First-principles data

Formula & Symmetry & Case & Method & Remark & Result \\
\hline
hexagonal wurtzite AlN & - & (0001) film at +1% biaxial strain & r²SCAN+rVV10 & - & mean net Bader charge of Al 2.50 e; mean net Bader charge of N -2.50 e \\
aqueous cleavage of the Si-N bond of Si(NH2)2-NH in the ring Si(NH2)2NH(SiH2NH) (a cluster model of silicon nitride) by HF with H3O⁺ & - & 3 further explicit waters, etchant at 1 mol/L, its parts already together, associative path & r²SCAN-D4/SMD//B3LYP-D4 & this method missed its lab check; ωB97M-V's Si-N barriers are far below those from measured etch rates & largest free energy barrier at 25 °C measured from the reactants or any preceding minimum 9.1 kJ mol⁻¹; log10 of the Eyring rate constant per bond (s⁻¹) at 25 °C and 1 M preassociated etchant 11.2 \\
bare α-Al2O3(0001) & - & ordered monolayer of the phosphonic acid C11H23O3P (R-PO(OH)2 → RPO3H* + H*, R = undec-10-enyl, H* on a surface anion), 3.41 molecules per nm², 2 per cell & BEEF-vdW on rev-vdW-DF2 geometries & this kind of calculation missed its lab check; such changes were mostly too negative; protons moved, so the layer isn't quite the equation's product; includes a rearrangement of the surface & coating-induced vacuum level shift without band bending 0.76 eV \\
amorphous oxide with a metal composition of In:Ga:Zn = 3:1:2 & - & O atom (neighbours In at 2.06 Å (which has 5 O), In at 2.08 Å (6 O), In at 2.10 Å (6 O)), defect-free, quenched sample 4, rearranged to a lower form, 1 eV broadening, energy scale calibrated to ZnO's measured peak & r²SCAN with a full core hole & not checked against measurements; a learned potential made the glass & absolute height of the 1st of 2 peaks in the oxygen K-edge absorption spectrum 0.83 Mb; oxygen K-edge photoabsorption cross section at peak 2 of 2 0.97 Mb \\
4H-silicon carbide & - & C vacancy defect adjacent to a P substitutional on Si, 4H polytype, charge +2, spin 1/2, on the quasi-cubic site of C and the quasi-cubic site of Si, about C3v symmetry, nucleus: Si with 4 C at 1.88 to 1.89 Å, 4.43 Å from the atom with the most spin, mean of 3 alike & r²SCAN on HSE06 geometries & - & N↑ − N↓ in the atom's Voronoi cell 0.002 electrons \\
gaseous CoF(NH2) & - & name: amidofluorocobalt & r²SCAN-D4//ωB97X-D3(BJ) & not checked against measurements; an electronic state is unsure; a ground state's spin is unsure & adiabatic ionization energy 9.06 eV \\
tetragonal (P42/nmc) phase of ZrO2 doped with Fe on 12.5% of cation sites, with 3.12% of the O sites vacant for charge compensation & - & stress-free, one quasi-random Zr28Fe4O62 cell & r²SCAN+rVV10 & this method missed its lab check; the tetragonal cell is distorted, and is tetragonal only on average & direction-averaged clamped-strain static permittivity 28.8; lowest eigenvalue of the clamped static dielectric tensor 24.2; intermediate principal value of the clamped static dielectric tensor 29.7; highest principal static relative permittivity at constant strain 32.7 \\
2H-WS2 & P63/mmc & Er on W's site, in the growth that favours it most, with chemical potentials relative to the elements of -5.88 eV for Er and -2.68 eV for W & r²SCAN+rVV10 with HSE06 band edges & the defect may not keep this charge in a larger cell; the guest's 4f shell is frozen; not checked against measurements & charge-state +1 formation energy (E_F at the VB maximum) 4.09 eV \\
amorphous oxide with a metal composition of In:Ga:Zn = 4:1:1 & - & O atom (neighbours Ga at 1.85 Å (which has 4 O), In at 2.16 Å (6 O), In at 2.16 Å (5 O); 2.09 Å from the defect) at an O vacancy (charge +2; the missing O was bonded to 2 In and 1 Ga; nearest metals In at 2.1 Å, In at 2.2 Å, Ga at 2.2 Å, In at 3.2 Å and In at 3.9 Å) & HSE06 on r²SCAN geometries & such values missed their lab check; a learned potential made the glass & nuclear quadrupole coupling constant C_Q of ¹⁷O 4.76 MHz; quadrupolar asymmetry 0.32 \\
near-interface Ge dangling bond with three Ge back-bonds at GeO2/Ge(001) & - & 1.5 Å into the Ge from interface 2 & HISS & one site in one model; the same calculation in HSE06 failed its lab check on Si and SiC & effective correlation energy U (negative for negative-U behavior), charge state 0 0.70 eV \\
amorphous oxide with a metal composition of In:Ga:Zn = 1:2:1 & - & O atom (bonded to 2 In, 1 Ga and 1 Zn; 2.88 Å from the defect) at an O vacancy holding one H (charge -1; as H on metal; the missing O was bonded to 1 Ga and 3 Zn; nearest metals Zn at 1.7 Å, Zn at 1.8 Å, Zn at 2.3 Å, Ga at 2.8 Å and In at 3.5 Å) & r2SCAN & not checked against measurements; a learned potential made the glass; metals trap two of the electrons, and in HSE06 such forms are almost never as stable as charge +1; without the cell's charged background, about 0.2 eV higher per unit of positive charge; with the core hole its sign may differ & O 1s binding energy shift in the initial-state approximation, relative to the O mean in the pristine film -0.28 eV; O 1s binding energy shift in the initial-state approximation, relative to the same atom without the defect 0.00 eV \\
amorphous oxide with a metal composition of In:Ga:Zn = 1:3:2 & - & O atom (bonded to 1 In and 3 Ga; 3.75 Å from the defect) at interstitial H (charge -1; as H on metal; nearest metals Zn at 1.7 Å, Zn at 2.1 Å, Ga at 2.5 Å, In at 3.2 Å and Zn at 3.4 Å) & r2SCAN & not checked against measurements; a learned potential made the glass; usually not the lowest form at this charge; without the cell's charged background, about 0.2 eV higher per unit of positive charge; with the core hole its sign may differ & O 1s binding energy shift in the initial-state approximation, relative to the O mean in the pristine film 0.22 eV; O 1s binding energy shift in the initial-state approximation, relative to the same atom without the defect 0.08 eV \\
low-density amorphous InGaZnO4 (5.53 g/cm³) & - & O atom (bonded to 1 Ga and 3 Zn; 2.89 Å from the defect) at an O vacancy holding one H (charge -1; as H on metal; the missing O was bonded to 1 In, 1 Ga and 1 Zn; nearest metals Zn at 1.8 Å, In at 2.4 Å, Ga at 2.8 Å, In at 2.9 Å and Zn at 3.0 Å) & HSE06 on r²SCAN geometries & such values missed their lab check; a learned potential made the glass; metals trap two of the electrons, and in HSE06 such forms are almost never as stable as charge +1; includes a lasting rearrangement of the glass; the sign means little, as η is near 1 & nuclear quadrupole coupling constant C_Q of ¹⁷O -2.00 MHz \\
gas-phase reaction Mo(NEt2)5 → MoH(NEt2)4 + EtN=CHMe & - & - & transition-state theory on r²SCAN-D4//PBE0-D3(BJ) & not checked against measurements & log10 of the HPL rate constant k∞ in s⁻¹ at 200 °C -3.7; log10 of the HPL rate constant k∞ in s⁻¹ at 300 °C -0.7; log10 of the HPL rate constant k∞ in s⁻¹ at 400 °C 1.4 \\
amorphous oxide with a metal composition of In:Ga:Zn = 1:1:4 & - & O atom (bonded to 1 In, 1 Ga and 1 Zn; to 1 In, 1 Ga and 2 Zn without the defect; 3.77 Å from the defect) at interstitial H (charge +1; as a hydroxyl; nearest metals Ga at 2.4 Å, Zn at 2.6 Å, In at 2.6 Å, Ga at 3.1 Å and Ga at 3.5 Å) & LAK on r²SCAN geometries & such values missed their lab check; a learned potential made the glass; the sign means little, as η is near 1 & nuclear quadrupole coupling constant C_Q of ¹⁷O 3.04 MHz \\
free-standing ZrO2 slab (parent phase: tetragonal P42/nmc, orientation: (112), cation layers: 8) & - & indexed on a 3.6 × 3.6 × 5.2 Å cell, with 1 NH3 taken up on each face per 37 Å² cell & one-shot HSE06 on r²SCAN+rVV10 orbitals and geometries & not checked against measurements; it may have no barrier to the lower form; only metastable & surface energy σ (mean of both faces, relative to the crystal and free NH3 at 0 K) 0.93 J/m^2; total energy referenced to the bulk monoclinic (P21/c) crystal and isolated NH3 molecules at T = 0 K 364.3 meV per cation; reaction energy per NH3 taken up by the bare film (negative if exothermic) -1.565 eV \\
the gas-phase dissociation RuBr(CO)3⁻ → RuBr(CO)2⁻ + CO & - & - & ωB97M-V//ωB97X-D3(BJ) & not checked against measurements; unsure, as CCSD(T) disagrees & 0 K dissociation energy 1.24 eV \\
monoclinic (P21/c) ZrO2 with Ga on 6.25% of cation sites and F on 3.12% of anion sites & - & stress-free, one quasi-random Zr30Ga2O62F2 cell & r2SCAN & not checked against measurements & shortest cell edge in the pseudocubic setting 5.152 Å; middle pseudocubic lattice parameter 5.184 Å; largest pseudocubic lattice parameter 5.356 Å \\
H2O adsorbed on Ir(111)-(2×2)-O with 0.25 ML O in fcc hollows & - & coverage 0.98 per nm², intact & RPBE & - & shortest adsorbate–surface O–Ir distance 2.37 Å \\
Ga dangling bond (backed by two As and one O) with Mg in place of the Ga near the interface of Al2O3 on Ga-terminated GaAs(001) & - & 0.7 Å into the GaAs from interface 1, the upper cation-terminated (001) face of GaAs against Al2O3 & HSE06 & one site in one model; the defect moves or rebonds away from this site & total spin magnetic moment (q = 0) 0.00 μB; shortest bond length of the Mg atom, to O, charge state 0 1.953 Å; atomic charge of Mg in the intrinsic atomic orbital basis, charge state 0 1.61 e \\
elementary step CNC(CH3)(O)NC* + * → CH3C(O)NC* + CN* on Ni(111) & - & - & rev-vdW-DF2 & not checked against measurements & reaction energy with each species adsorbed separately -0.75 eV \\
W (tungsten) & Im-3m & random substitution of tungsten by phosphorus, 6.0 per 100 lattice sites & r²SCAN on PBEsol geometries & - & N(E_F) 0.43 states/(eV atom) \\
gas-phase reaction Si(CH3)2(N(CH3)2)2 + Si(OH)(OSiH3)3 → Si(CH3)2(N(CH3)2)(OSi(OSiH3)3) + HN(CH3)2 & - & second reactant: a molecular model of a lone silanol; surface modeled: silica & transition-state theory with Eckart tunneling on ωB97M-V//ωB97X-D3(BJ) & not checked against measurements; part of the path wasn't followed, so the barrier may be higher & log10 of the reaction efficiency k/k_coll at 100 °C in the high-pressure limit -11.9; log10 of the reaction efficiency k/k_coll at 200 °C in the high-pressure limit -11.3; log10 of the reaction efficiency k/k_coll at 300 °C in the high-pressure limit -10.9; log10 of the reaction efficiency k/k_coll at 400 °C in the high-pressure limit -10.6 \\
unimolecular decomposition of AsClBr(g) to AsCl(g) and Br(g) & - & - & r²SCAN-D4//ωB97X-D3(BJ) & not checked against measurements & bond strength (BDE, 0 K) 2.73 eV \\
gaseous MoHF3 & - & name: trifluorohydridomolybdenum & ωB97X-D3(BJ) & - & zero-point energy 0.353 eV; lowest harmonic vibrational wavenumber 167 1/cm; largest harmonic wavenumber 2068 1/cm \\
hydroxylated wurtzite ZnO(0001), with 5.6 bridging OH per nm² & - & C atom (in CH4InO; bonded to 3 H and In) of the adsorbed product of the step O-InMe2* + H2O → O-InMe(OH)* + CH4 (earlier: InMe3 binds at O-H and loses Me as CH4), coverage 0.92 per nm² & PBEsol ΔSCF on r²SCAN+rVV10 geometries & its lab check passed, but had no case like this; the slab has an unscreened polarization field; the slab's own field lowers the top's lines by roughly 0.2 eV against the substrate's; the product may have lower forms & carbon 1s ionisation energy referred to the adsorbate-free surface's vacuum level after calibration against a single measured line 287.78 eV \\
polar orthorhombic (Pca21) HfO2 with Nd on 6.25% of the cation sites and compensating vacancies on 1.56% of the O sites & - & stress-free, one quasi-random Hf30Nd2O63 cell, uniform polarization reversal through the tetragonal structure & r²SCAN+rVV10 & the tetragonal structure is distorted; 4f levels left out & saddle-point volume per cation site 33.74 Å^3; computed band gap E_g (at the transition state) 4.75 eV \\
hydroxylated monoclinic HfO2(-111), with 2.3 terminal OH and 2.3 bridging OH per nm², after replacing 3.1 OH per nm² by Br & - & reaction OH(surface) + 1/2 Br2(g) → Br(surface) + 1/2 O2(g) + 1/2 H2(g), 1.31 nm² cell & rev-vdW-DF2//r²SCAN+rVV10 & not checked against measurements & mean energy of reaction for building up this coverage from zero 1.59 eV \\
otherwise clean (001) surface of GaAs in the β2(2×4) structure & - & reaction Ga(CH3)2* → GaCH3* + CH3* (decomposition of an adsorbed fragment; the group's CH3 moves to a surface Ga atom that is two bonds from its site, and its Ga atom bonds to a surface As atom that is bonded to its site) at a threefold atom at the trench's edge and the dimer atom that it bears (Ga-CH3 and As-Ga(CH3)2), 2.55 nm² cell & rev-vdW-DF2//r²SCAN+rVV10 & not checked against measurements; the surface rearranged as it relaxed & Δ_rE 0.37 eV; E_rxn to the product, at the best site located -0.12 eV \\
Hf0.5Zr0.5O2 (polar orthorhombic Pca2₁) doped with Y on 6.25% of the cation sublattice and charge-balanced by vacancies on 1.56% of O sites & - & (111) film at 0% biaxial strain, one quasi-random Hf15Zr15Y2O63 cell, single domain, axis 1 the long one and 3 along the polarization as counted from fluorite & LDA & not checked against measurements & C44 85 GPa; C55 85 GPa; C66 121 GPa \\
zircon-type ZrSiO4 & - & F substitutional on O & r2SCAN & - & Q_Bader(F), q = +1 -0.88 e; Q_Bader(F), q = -1 -0.77 e \\
gaseous CCl2I2 & - & name: dichlorodiiodomethane & PBE0-D3(BJ)//ωB97X-D3(BJ) & not checked against measurements & IP_ad (cation rearranges during geometry optimization) 9.00 eV; vertical electron affinity EA_v 1.18 eV; EA_ad 1.95 eV; vertical electron detachment energy of the anion 2.78 eV \\